Computed values

Formula & Symmetry & System & Functional & Remark & Result \\
\hline
NbMoHfTiO8 & P2 & - & PET-OMat-S (machine-learned potential) & - & bulk modulus 166 GPa \\
NaTl2AlF6 & Fm-3m & (110) surface, 8.8 Å film & HSE & - & mean distance to the nearest neighbour 2.050 Å; distance between the film's outermost nuclei 8.313 Å; shortest distance between two atoms 1.789 Å \\
NbPtPd4 & Cmmm & (100) surface, 7.8 Å film & GGA-PBEsol & - & calculated band gap 0.00 eV \\
Cs2TaBr6(0001) surface & P-3m1 & 6.3 Å slab & HSE & - & calculated band gap 0.00 eV \\
Hf5Ru4Ni(101) surface & P4/mmm & 12.5 Å slab & HSE & doubtful: it includes the strain energy of another functional's geometry & surface energy 2.76 J/m² \\
MoRu5Co & P3m1 & point defect Cu(Ru) (site 4 of 10), 3.33% Cu substitution & GGA-PBEsol & doubtful & net spin moment of the cell 3.628 μB \\
Hf2S3Se & P-3m1 & sheet, 2-layer slab & HSE06+D3 & - & ionization potential 6.68 eV \\
La6CuSe5 & C2/m & (010) surface, 6.4 Å film & HSE & doubtful: it includes the strain energy of another functional's geometry & surface energy 0.87 J/m² \\
Cd5STe4(11-20) surface & R3m & 4.5 Å slab & GGA-PBEsol & - & electron affinity 3.48 eV \\
Zn2Ga3Al3 & Immm & - & vdW-DF3-opt2 & doubtful & density of states within about 0.2 eV of the Fermi level 0.326 states/eV per atom \\
NiPo & P63/mmc & - & DFT-LDA & - & elastic Debye temperature 229.2 K \\
InRhBr6 & C2 & sheet, layer number N = 1 & r2SCAN+D3(BJ) & doubtful & hole mass (harmonic mean over directions) 5.488 m_e \\
Mg2B & C2/m & - & r2SCAN+rVV10 & - & density of states within about 0.2 eV of the Fermi level 0.292 states/eV per atom \\
LiHFeAsO5 & P-1 & point defect P(O) (site 4 of 5), 1 of 20 replaced & GGA-PBEsol & not the ground state; doubtful: the cell isn't fully relaxed & substitution energy 3.84 eV \\
Tl2ReCl6 & Fm-3m & - & HSE & not the ground state & lattice constant a 10.07 Å; density 5.251 g/cm³; mean distance to the nearest neighbour 2.625 Å; shortest distance between two atoms 2.356 Å \\
In2GaP3 & Pmn21 & neutral point defect V(Ga), calculated in a cell of 24 atoms & HSE & - & calculated widest gap near the Fermi level 0.452 eV; calculated gap between filled and empty levels 0.000 eV \\
TaSnSe2(11-20) surface & P63/mmc & 8.5 Å slab & PET-OMat-S (machine-learned potential) & - & surface energy 0.69 J/m² \\
Pt2S3Se & - & Te substituting for S (site 1 of 3) in a sheet, 5.56% Te & HSE & - & calculated widest gap near the Fermi level 2.340 eV; calculated gap between filled and empty levels 2.340 eV \\
MgCd2Te3 & P3m1 & point defect Bi(Te) (site 3 of 6), 1 of 18 replaced & r²SCAN & - & lattice constant a 4.611 Å; lattice constant c 22.72 Å; mean distance from the doped site to its 4 nearest neighbours 2.853 Å; change in volume per atom 0.329 % \\
Y3Zn2Al7 & R-3m & neutral point defect V(Y) (20-fold site), pure-element reservoirs, 48-atom supercell & PET-OMAD-S (machine-learned potential) & - & defect formation energy 2.97 eV \\
Mg2Cd5Se2Te5 & Cm & neutral Se-on-Cd antisite (site 4 of 5), 42-atom cell & HSE & - & calculated widest gap near the Fermi level 1.390 eV; calculated gap between filled and empty levels 1.390 eV \\
SbAs3Se6 & Pmc21 & - & DFT-LDA & doubtful: it includes the strain energy of another functional's geometry & energy of formation -0.11 eV per atom \\
Au4In3Sn3 & P3m1 & - & GGA-PBEsol & - & density of states within about 0.4 eV of the Fermi level 0.332 states/eV per atom \\
SnSi5CGe5 & Cm & neutral point defect Ge(Si) (site 5 of 5), calculated in a cell of 36 atoms & DFT-LDA & - & density of states within about 0.4 eV of the Fermi level 0.090 states/eV per atom \\
Hf2TiMoN2 & Amm2 & (010) surface, 11.2 Å film & TM & - & calculated band gap 0.00 eV \\
Sc2Ti2N3 & P-1 & point defect P(N) (next to 3 Sc and 3 Ti), 1 of 15 replaced & HSE & doubtful: it includes the strain energy of another functional's geometry & substitution energy 2.99 eV \\
double perovskite LiLa2MoO6 & - & - & GGA-PBEsol & - & largest spin moment on one atom 0.512 μB \\
PuIr2 & Fd-3m & neutral Ir-on-Pu antisite, 24-atom cell & GGA-PBEsol & doubtful & density of states within about 0.4 eV of the Fermi level 2.001 states/eV per atom; spin polarisation near the Fermi level 67.13 %; net spin moment of the cell 30.89 μB \\
SrScPt2In & I-4m2 & point defect Cd(In), 1 of 5 replaced & HSE & - & substitution energy 0.52 eV \\
MnCoO4 & Imma & (110) surface, 6.0 Å film & GGA-PBEsol & doubtful & work function 5.97 eV \\
Ru4Al23Pb & Cm & - & r2SCAN+SOC & - & density of states within about 0.4 eV of the Fermi level 0.273 states/eV per atom \\
Zr8GaCo3 & P422 & - & r²SCAN & - & volume 18.8 Å³ per atom \\